Calculated properties

DFT-HSE06 run on nitrogen vacancy with an added oxygen atom near the interface of HfO2 deposited on GaN(0001), 1.5 Å into the GaN from interface 1, the Ga face, (0001), of GaN against HfO2 (remark: one site in one model; not checked against measurements) finished: energy released on binding a free O atom, with the defect in charge state 0 both before and after = 7.30 eV
PBEsol on r2SCAN geometries run on Ta (Im-3m), dissolved Ir (remark: the same calculation in r2SCAN missed its lab check) finished: equilibrium activation energy for diffusion by the interstitial mechanism, relative to its most stable site = 4.91 eV
DFT-r2SCAN run on 4H-SiC, boron–beryllium complex (B_{C}–Be_{Si}), in its lowest form at each charge (remark: not checked against measurements) finished: (−/2−) CTL above the VBM = 1.67 eV, linear pressure coefficient of ε(-1/-2) − E_VBM = 0 meV/GPa, rate of change with pressure of E_C − E_T for the (-1/-2) level = 2 meV/GPa
HSE06 (relaxed in HSE06) + transition-state theory with r2SCAN prefactors run on H interstitial in amorphous Ga2O3, 180-atom sample no. 3 (remark: a learned potential made the glass; the activation energy is too high, to judge by measurements) finished: trap-limited defect diffusivity at 100 °C as log10(D in cm²/s), E_F at the CBM, trapping in charge state -1 = -14.3, trap-limited defect diffusivity at 200 °C as log10(D in cm²/s), E_F at the CBM, trapping in charge state -1 = -11.8, trap-limited defect diffusivity at 300 °C as log10(D in cm²/s), E_F at the CBM, trapping in charge state -1 = -10.2, trap-limited defect diffusivity at 400 °C as log10(D in cm²/s), E_F at the CBM, trapping in charge state -1 = -9.0
LAK with a full core hole on r2SCAN geometries run on amorphous multicomponent oxide with In, Ga and Zn cations in a mole ratio of 2:3:1, hydroxyl's O at interstitial H (charge +1) (remark: such values missed their lab check; a learned potential made the glass; some sites aren't minima in HSE06; some sites include a lasting rearrangement of the glass) finished: O K-edge onset for O bonded to 3 In (σ = 0.25 Mb, 1 eV broadening, calibrated to expt. ZnO peak, avg. of 6 sites) = 533.47 eV, ⟨E_onset⟩ of O K-edge XAS over the 9 sites bound to 1 In and 1 Ga (σ = 0.25 Mb, 1 eV smearing, energy scale set by the measured ZnO peak) = 533.72 eV, ⟨E_onset⟩ of O K-edge XAS over the 3 sites bound to 1 In and 2 Ga (σ = 0.25 Mb, 1 eV smearing, energy scale set by the measured ZnO peak) = 534.20 eV, onset energy E_onset of the O K absorption edge at 0.25 Mb (average of the 4 sites with a first coordination shell of 1 In, 1 Ga and 1 Zn, 1 eV broadening, calibrated against the measured ZnO peak) = 533.66 eV, E_centroid (O K-edge XAS, 528–548 eV, 1 eV broadening, calibrated to expt. ZnO peak, avg. of 34 sites) = 539.46 eV, centroid energy E_c of the O K-edge X-ray absorption spectrum (integration window 528–548 eV, 1 eV broadening, measured ZnO peak as energy calibrant, smallest value for 34 sites) = 538.85 eV
RPBE run on VN (Fm-3m), in tension along [111], other stresses relaxed (remark: in r2SCAN the structure is unstable, or nearly so, even before it's strained) finished: true tensile stress σ at ε = 1% = 3.36 GPa, true tensile stress σ at ε = 2.5% = 8.10 GPa, true tensile stress σ at ε = 5% = 15.3 GPa, true tensile stress σ at ε = 7.5% = 21.2 GPa, true tensile stress σ at ε = 10% = 26.0 GPa, true tensile stress σ at ε = 12.5% = 31.3 GPa
DFT-HSE06 run on baddeleyite-type HfO2, lutetium–lithium complex (Lu_{Hf}–Li_{i}), charge +1, spin 1/2, about C1 symmetry, nucleus: Lu with 7 O at 2.18 to 2.31 Å and 1 Li at 2.60 Å, part of the defect, 2.31 Å from the atom with the most spin finished: Voronoi spin population of the atom = -0.003 electrons, s contribution to the site's PAW-sphere spin magnetisation = -0.001 electrons, p-orbital spin population in the atom's PAW sphere = -0.001 electrons, d-orbital spin population in the atom's PAW sphere = -0.007 electrons, f component of the site's PAW-sphere spin magnetisation = 0.004 electrons
DFT-HSE06 run on O_i near the o-Hf0.5Zr0.5O2(100)/a-SiO2 interface, 0.8 Å into the amorphous SiO2 from interface 2, bonded to 1 O + 1 Si at charge +2, bonded to 1 Hf + 2 Si at charge -2 (remark: one site in one model) finished: total spin magnetisation in charge state -1 = 1 μB, shortest bond distance from the O atom, to a neighbouring Si, charge state -1 = 1.627 Å, IAO charge of the O atom, charge state -1 = -0.77 e, maximum on-site spin moment from Hirshfeld partitioning, on O, charge state -1 = 0.60 μB
optB88-vdW//rev-vdW-DF2 run on reaction SiH4* → SiH3* + H* on Ru/Si-terminated CsCl-type RuSi(110) with 2.1 trimethylenemethane (tmm) per nm² preadsorbed, 0.97 nm² cell, tmm: trimethylenemethane (remark: the same calculation in rev-vdW-DF2 missed its lab check on clean surfaces' barriers; it may split as it lands) finished: transition-state energy relative to the adsorbed reactant = 0.28 eV
PBE0-D3(BJ)//ωB97X-D3(BJ) run on gas-phase ligand-exchange reaction SiHF3 + SiH4 → SiH2F2 + SiH3F (remark: not checked against measurements) finished: 298 K reaction enthalpy = 36.5 kJ/mol
optB86b-vdW on r2SCAN geometries run on trigonal Ta2N (P-31m, No. 162), platinum atom occupying a nitrogen lattice site (Pt_{N}), the lowest of the inequivalent sites (remark: not checked against measurements) finished: solution energy of Pt relative to bulk Pt and N2 = 7.46 eV
HSE06 on r2SCAN geometries run on cubic ZnS (F-43m, No. 216), Mg substituting for Zn at the S core of a 30° Shockley partial, Burgers vector 1/6⟨112⟩, line along ⟨110⟩, glide plane (111), core structure: glide set, unreconstructed, one defect per 15.2 Å of line (remark: the same calculation in r2SCAN missed its lab check in Si) finished: dislocation binding energy of the defect with charge 0, positive if attractive = 0.22 eV
DFT-r2SCAN run on amorphous In-Ga oxide (In:Ga = 1:1), O atom (bonded to 3 In and 1 Ga; to 2 In and 1 Ga without the defect; 2.68 Å from the defect) at interstitial H (charge -1; as H on metal; nearest metals Ga at 1.5 Å, In at 2.3 Å, Ga at 3.2 Å, In at 3.3 Å and Ga at 3.3 Å) (remark: such values missed their lab check; a learned potential made the glass; usually not the lowest form at this charge) finished: ¹⁷O quadrupolar coupling constant C_Q = -2.69 MHz, asymmetry parameter η of the electric field gradient tensor = 0.22
RPBE on r2SCAN geometries run on cubic Mo3Si (Pm-3n, No. 223), niobium atom occupying a molybdenum lattice site (Nb_{Mo}) (remark: not checked against measurements) finished: solution energy of Nb relative to bulk Nb and bulk Mo = -0.33 eV
PBEsol ΔSCF on r2SCAN+rVV10 geometries run on (101) surface of α-cristobalite SiO2 with a single-silanol density of 4.9 nm⁻², Ir atom (in a molecule with no bond to the surface; bonded to 9 C) of intact adsorbed (1,3-cyclohexadiene)(methylcyclopentadienyl)iridium, coverage 0.61 per nm² (remark: its lab check passed, but had no case like this; its calibration, in a metal, may not carry over; less sure for a transition metal in a compound) finished: E_B(Ir 4f7/2) (adsorbate-free surface E_vac = 0, calibrated to one experimental line) = 66.66 eV
DD-PBE0 on HSE06 geometries run on rutile GeO2, osmium atom occupying a germanium lattice site (Os_{Ge}), charge 0, spin 1, about D2h symmetry, nucleus: Os with 6 O at 1.95 to 1.97 Å, part of the defect and with the most spin (remark: transition-metal guests' couplings missed their lab check; the orbital term is left out, and may be large; the isotropic part lacks core polarization) finished: b(¹⁸⁹Os) (with A∥ = a + 2b) = 44.1 MHz
r2SCAN+rVV10 run on perovskite (BaZrO3)_8 containing 1 Zr-site Ga and 1 O-site F, lowest arrangement found, stress-free, space group P4 (remark: not checked against measurements) finished: proportion of the valence band edge derived from oxygen states = 0.99, fractional contribution of zirconium to the conduction band edge = 0.89, fractional contribution of barium to the conduction band edge = 0.06, fractional contribution of oxygen to the conduction band edge = 0.05
DFT-HSE06 run on O_i point defect near the interface of a-HfO2 on a-InGaZn4O7, 2.4 Å into the amorphous HfO2 from interface 1, bonded to 3 Hf + 1 O at charge +2, bonded to 4 Hf at charge -2 (remark: one site in one model; the defect moves or rebonds away from this site; this method missed its lab check) finished: isotropic 17O hyperfine splitting constant of the atom bearing the most spin density, in the -1 charge state = -50.7 MHz
RPBE//rev-vdW-DF2 run on TiBr4 on Si-terminated C54 TiSi2(111) with a preadsorbed hydrogen density of 17.6 × 10¹⁴ atoms/cm², 1.36 nm² cell (remark: the same calculation in rev-vdW-DF2 missed its lab check on clean surfaces; the surface itself rearranges; an adsorbed state may be short-lived; the layer has a lower arrangement that the search missed; the search may have missed a lower arrangement of the layer; may include a further rebuilding of the surface; it binds differently on the clean surface) finished: change in adsorption energy relative to the clean surface (positive = weaker binding) = -0.08 eV
DFT-PBEsol run on hexagonal Co (P6_3/mmc, No. 194), free-standing (0001) slab, 1.19 nm thick,, 6 atomic layers, with 9.6 F atoms/nm² adsorbed in an ordered layer on the top face, 300 K, current along [11-20] (remark: not checked against measurements) finished: ballistic conductance per width G/W at -0.2 eV relative to the Fermi level = 13.2 G₀/nm, ballistic conductance per width G/W at -0.1 eV relative to the Fermi level = 13.6 G₀/nm, ballistic conductance per width G/W at +0.1 eV relative to the Fermi level = 14.6 G₀/nm, ballistic conductance per width G/W at +0.2 eV relative to the Fermi level = 15.3 G₀/nm
DD-RSH-CAM run on Dy2O3 (Ia-3), Be on Dy's site, on the 8a site with 6 O neighbours at a mean 2.28 Å (remark: this method missed its lab check on levels) finished: emission linewidth at 300 K for electron capture by the 0 charge state = 0.68 eV
DFT-r2SCAN run on amorphous indium zinc oxide with an atomic In:Zn ratio of 1:2, O atom (bonded to 1 In and 3 Zn at 1.92 to 2.10 Å), defect-free, quenched sample 5 (remark: such values missed their lab check; a learned potential made the glass) finished: ¹⁷O quadrupolar coupling constant C_Q = -2.66 MHz, asymmetry parameter η of the electric field gradient tensor = 0.40
ωB97M-V/SMD//B3LYP-D4 run on aqueous cleavage of the Si-Si bond of Si(OH)3-SiH2BH3⁻ (a cluster model of boron-doped silicon) by water, 3 further explicit waters, in pure water, associative path (remark: this method missed its lab check; the change with temperature is unreliable) finished: effective activation Gibbs energy at 80 °C (maximum rise above the lowest preceding minimum, reactants included) = 170.2 kJ/mol, per-bond log10 TST rate (rate in s⁻¹) in water alone at T = 80 °C = -12.3, effective activation Gibbs energy at 160 °C (maximum rise above the lowest preceding minimum, reactants included) = 185.9 kJ/mol, per-bond log10 TST rate (rate in s⁻¹) in water alone at T = 160 °C = -9.5
HSE06 on r2SCAN geometries run on Ge (Fd-3m), Fe on Ge's site at the Lomer edge dislocation, Burgers vector 1/2⟨110⟩, line along ⟨110⟩, glide plane (001), core structure: 5/7 ring, one defect per 16.1 Å of line (remark: the same calculation in r2SCAN missed its lab check in Si; a lower bound; may be much too strong, as the cell's other dislocations add to the shear; an electronic state is unsure; the crystal between the cell's cores is strongly sheared) finished: dislocation binding energy (positive = attractive), E_F at 12% of the gap above the VBM, charge -2 at the core and -1 in the bulk = 0.92 eV